Simulation summary

With r2SCAN+rVV10, we obtain for the reaction O-H* + butanal → O-(butanal·H)* on Cu₂O(100) with 5.6×10¹⁴ cm⁻² bridging OH (copper native oxide model) (1.43 nm² supercell) (remark: not checked against measurements) a reaction energy to the adsorbed products relative to the separated reactants (annealed surface) of -1.03 eV.

Calculations on the reaction O-H* + Hf(OtBu)4 → O-Hf(OtBu)3* + tBuOH (Hf(OtBu)4 = tetrakis(tert-butoxo)hafnium) at a full inhibitor layer of butylphosphonic acid (bound by BuPO3H2 + OH* → PC4H10O3* + H2O; 3.3 per nm²), less one molecule per cell, on amorphous HfO2 with 6.7 OH per nm² (1.19 nm² cell) with rev-vdW-DF2//r2SCAN+rVV10 (remark: not checked against measurements; a surface atom is drawn up, over an unknown barrier; one patch of a glass that a learned potential made) yield an energy change of reaction from isolated reactants to adsorbed products of -0.59 eV.

Calculations on the reaction Si-F + H2O → Si-OH + HF of one molecule with one Si-F bond in F-doped silicon oxide (SiOF) with 7 at.% F (amorphous Si₃₆F₈O₆₈ model) (average of 3 typical bonds) with r2SCAN+rVV10 (remark: this method missed its lab check on reaction energies; the glass is a bond-switching model) yield an overall reaction energy from the separated molecule and glass to the reacted glass and gaseous by-product (negative if exothermic) of 0.31 eV.

Calculations on the surface step CH₂* + O* → CH* + OH* on the (111) face of rhodium with r2SCAN+rVV10//rev-vdW-DF2 (remark: not checked against measurements; the slab's lower magnetic state isn't used) yield a surface reaction energy ΔE, each adsorbate in its own cell of -0.37 eV.

With r2SCAN+rVV10, we obtain for the reaction Al-O + CH3OH → Al-OCH3 + H-O of one molecule with one Al-O bond in Al₂O₃ in non-crystalline form (one bond chosen for a low-lying TS, d(Al–O) = 2.08 Å, ∠Al–O–Al = 88° and 125° from this bond, 5 O on the attacked Al, 3 Al on the leaving O) (remark: this method missed its lab check on reaction energies; a learned potential made the glass; other bonds change too; the search is unsure in glasses with a metal; the attacked bond doesn't fully break) a product-state energy with the free molecule plus empty glass as the zero of energy (negative = more stable) of 0.57 eV.

With RPBE//rev-vdW-DF2, we obtain for the reaction Al(CH3CH(CH2)CH3)(Me-amd)* → Al(Me-amd)* + CH3CH(CH2)CH3* on Al/Co-terminated CoAl(110) (Me-amd: N,N'-dimethylacetamidinate) (remark: this method puts whole depositions too far uphill) a surface reaction energy ΔE, each adsorbate in its own cell of -0.45 eV.

Calculations on the elementary step RuI₂* + * → RuI* + I* on Ru(0001) with r2SCAN+rVV10//rev-vdW-DF2 (remark: this method puts whole depositions too far uphill; a pose with a barely broken bond is lower) yield a surface reaction energy ΔE, each adsorbate in its own cell of -0.05 eV.

Calculations on the reaction N-H* + Hf(NMe2)4 → N-Hf(NMe2)3* + HNMe2 (Hf(NMe2)4 = tetrakis(dimethylamido)hafnium) at a full inhibitor layer of bis(dimethylamino)dimethylsilane (bound by SiMe2(NMe2)2 + H* → SiC4H12N* + C2H7N; 2.0 per nm²), less one molecule per cell, on β-Si3N4(0001) with 6.0 OH and 6.0 NH per nm² (1.50 nm² cell) with r2SCAN+rVV10 (remark: not checked against measurements; other bonds change too; the slab has a lower form) yield an energy change of reaction from isolated reactants to adsorbed products of 0.04 eV and a ΔE_rxn (separated reactants → separated products) of -0.45 eV.

Calculations on PO* dissociation to O* and P* on the Al-terminated Al₃Ta(110) surface with rev-vdW-DF2 (remark: not checked against measurements) yield a surface reaction energy ΔE, each adsorbate in its own cell of -1.47 eV.

Calculations on dissociation of adsorbed N₂H₄ into 2 adsorbed NH₂ on Mo(110) at a Br precoverage of 3.6 nm⁻² (surface cell area 1.12 nm²) with RPBE//rev-vdW-DF2 (remark: not checked against measurements) yield a surface reaction energy ΔE, each adsorbate in its own cell of -2.45 eV.

With r2SCAN+rVV10//rev-vdW-DF2, we obtain for the reaction cyclo[CH(SiCl)CHCHCHCH]* → cyclo[CH(Si)CHCHCHCH]* + Cl* on Co/Si-terminated CoSi(100) (remark: not checked against measurements; the slab's lower magnetic state isn't used) a surface reaction energy ΔE, each adsorbate in its own cell of 0.25 eV.

With optB88-vdW//rev-vdW-DF2, we obtain for Sc(C₂H₄)I₂(a) → ScI₂(a) + C₂H₄(a), Al₃Sc(111), Al/Sc termination (remark: this method puts whole depositions too far uphill) a surface reaction energy ΔE, each adsorbate in its own cell of 0.12 eV.

With rev-vdW-DF2//r2SCAN+rVV10, we obtain for the reaction HfCl4 → HfCl3* + Cl* at a full inhibitor layer of butanoic acid (bound by nPrCOOH → C4H7O* + O* + ½ H2; 4.0 per nm²) on bare W(110) (1.48 nm² cell) (remark: not checked against measurements; the inhibitors move aside, over an unknown barrier) an energy change of reaction from isolated reactants to adsorbed products of -0.67 eV.

Calculations on the formation of Ta(NH₂)* and (CH₃)₃CN* from Ta((CH₃)₃CN)(NH₂)* on the N-terminated (101̄1) facet of ε-phase TaN with r2SCAN+rVV10//rev-vdW-DF2 (remark: this method puts whole depositions too far uphill) yield a surface reaction energy ΔE, each adsorbate in its own cell of 0.27 eV.

With HSE06-D3(BJ)//r2SCAN+rVV10, we obtain for the etch step F2(g) → F (on the site's neighbour H) + F (on the site's own Si), with the surface's Si-H parted, which frees HF (the first reaction of F2 near the Si-C back bond of (*C)3SiH) on H-covered 4H-SiC(0001) with one adatom bound to each topmost Si (0.98 nm² surface cell) (remark: not checked against measurements; on the hexagonally stacked one of this polytype's two terraces) a ΔE_rxn from isolated reactants to product of -7.24 eV.

Calculations on the reaction C6H6N* + H2 → aniline + H* at a full inhibitor layer of aniline (bound by aniline → C6H6N* + ½ H2; 5.4 per nm²) on bare (111) face of copper (1.48 nm² supercell) with r2SCAN+rVV10 (remark: this method missed its lab check on layers' densities and losses) yield an energy change of reaction from isolated reactants to adsorbed products of -0.51 eV, a ΔE_rxn (separated reactants → separated products) of 0.43 eV, a ΔE, separated reactants → separated products, annealed surface of 0.11 eV and a ΔE_des (gaseous product) of 0.94 eV.

Calculations on the surface step C₂H₅* + O* → CH₃CH* + OH* on the (211) face of iridium with optB88-vdW//rev-vdW-DF2 (remark: not checked against measurements) yield a surface reaction energy ΔE, each adsorbate in its own cell of -0.24 eV.

Calculations on the reaction Al(N(CH3)2)2* → Al(N(CH3)2)* + N(CH3)2* on Al-terminated θ-CuAl2(001) with optB88-vdW//rev-vdW-DF2 (remark: this method puts whole depositions too far uphill) yield a surface reaction energy ΔE, each adsorbate in its own cell of 0.43 eV.

With optB88-vdW//rev-vdW-DF2, we obtain for CoSi₂(110), Co/Si-terminated: cyclo[CH(SiH)CHCHCHCH]* → cyclo[CH(Si)CHCHCHCH]* + H* (remark: not checked against measurements) a surface reaction energy ΔE, each adsorbate in its own cell of 0.05 eV.

With RPBE//rev-vdW-DF2, we obtain for NbF₅* + SiCl₃* -> NbF₄* + SiCl₃F* on Si-terminated NbSi₂ (101̄2) (remark: this method puts whole depositions too far uphill) a surface reaction energy ΔE, each adsorbate in its own cell of -1.11 eV.

With ωB97M-V//r2SCAN+rVV10, we obtain for the reaction SiH2(g) + Cl* → SiH2Cl* (insertion in a surface bond) at a surface Si atom on Cl-terminated Si(001)-(2×1) (2.36 nm² surface cell) (remark: not checked against measurements; a structure isn't fully relaxed) an energy of reaction, from isolated reactants to product of -2.62 eV.

Calculations on the reaction Si-H + H2 → Si-H + H2 of one molecule with one Si-H bond in amorphous SiC:H with a hydrogen content of 42 at.% (simulation cell Si₄₀C₄₄H₆₀) (lowest among the bonds of this kind examined) with r2SCAN on r2SCAN+rVV10 geometries (remark: the same calculation in r2SCAN+rVV10 missed its lab check on reaction energies; the glass is a bond-switching model; an exchange, so it measures only a rearrangement of the glass) yield an overall reaction energy from the separated molecule and glass to the reacted glass and gaseous by-product (negative if exothermic) of 0.00 eV.

Calculations on the reaction C2* → 2 C* on Al/Ni-terminated NiAl(110) with RPBE//rev-vdW-DF2 (remark: not checked against measurements) yield a surface reaction energy ΔE, each adsorbate in its own cell of 0.38 eV.

Calculations on CH₃CCHCCH₂_ad → CH₂CCHCCH₂_ad + H_ad on PtSi (011) (Si-terminated, axes b < a < c) with r2SCAN+rVV10//rev-vdW-DF2 (remark: not checked against measurements) yield a surface reaction energy ΔE, each adsorbate in its own cell of 0.53 eV.